Computed values

Calculations on the La5SiTe4 (001) surface in I4/m with r2SCAN meta-GGA (remark: on (001), N next to La, H to La and Si) yield a barrier to splitting gaseous NH3 in r2SCAN of 0.12 eV, a barrier to splitting adsorbed NH3 in r2SCAN of 0.97 eV, a transition-state energy for splitting NH3 in r2SCAN of 0.12 eV and an energy of NH3's fragments side by side in r2SCAN of -0.72 eV.
Calculations on the NiCaAs (101) surface in Pnma with r2SCAN meta-GGA (remark: on (101), with the saddle 0.09 eV below the gas) yield a barrier to splitting gaseous NH3 in r2SCAN of 0.00 eV.
With r2SCAN meta-GGA, we obtain for the La5NSe4 (-121) surface in P-1 (remark: on (−121), with the saddle 0.33 eV below the gas) a barrier to splitting gaseous NH3 in r2SCAN of 0.00 eV.
Calculations on the TaHf4N4H (001) surface in I4/m with r2SCAN meta-GGA (remark: on (001), with the saddle 0.04 eV below the gas) yield a barrier to splitting gaseous NH3 in r2SCAN of 0.00 eV.